Computed values

RbNa2Cu3P2 (R-3m) by hybrid DFT (HSE06) => calculated least direct gap 1.31 eV, calculated band gap with spin-orbit coupling 1.29 eV